DFT results

titanium niobium carbide (TiNbC) [R3m], (11-20) surface, 7.7 Å film by HSE -> work function 3.10 eV
lanthanum silver silicide (La2AgSi3) [P-6m2], (11-20) surface, 8.4 Å film by DFT-LDA (remark: doubtful: it includes the strain energy of another functional's geometry) -> surface energy 1.24 J/m2
La3Rh2In3 intermetallic [C2/m], (010) surface, 4.8 Å film by r²SCAN -> surface energy 1.07 J/m2
AgCu2Zn3 intermetallic [P4/mmm], (110) surface, 4.0 Å film by N12 (remark: doubtful) -> density of states within about 0.2 eV of the Fermi level 0.376 states/eV per atom
Sc4Ru2ZnGa intermetallic [R-3m], (11-20) surface, 4.6 Å film by GGA-PBEsol -> surface energy 1.45 J/m2
nickel chromium telluride (NiCr2Te4) [I4_1/amd], neutral Cr antisite on the Ni site, 28-atom cell by HSE (remark: doubtful) -> net spin moment of the cell 24.96 μB, largest spin moment on one atom 3.843 μB
CsCl-type ScCo by DFT-LDA -> largest spin moment on one atom 0.000 μB
Ba3CaMg intermetallic [Cmcm], (001) surface, 6.2 Å film by r2SCAN+SOC -> work function 2.38 eV